First-principles data

Compound  Space group  System  Functional  Volume [Å³ per atom]
MgCoGe  No. 129  -  PET-OMAD-S (machine-learned potential)  15.0
Ti₅Ta  No. 2  -  GGA-PBEsol  16.8
Si₆GeCSn₄  No. 5  biaxial ε∥ = +1.2%, (001) plane  HISS  22.6
Ti3ZnN2  P63/mmc  -  GGA-PBEsol  11.6
CuNi₅B₆  No. 8  -  GGA-PBEsol  8.7
CaMgSeS  No. 38  [010] axis strained uniaxially by -2.4%  GGA-PBEsol  23.1
ordered PbS₀.₇₅Se₀.₂₅  No. 123  -  r²SCAN  27.4
Hf4ZnC2S  P-6m2  -  MACE-MPA-0 (machine-learned potential)  15.8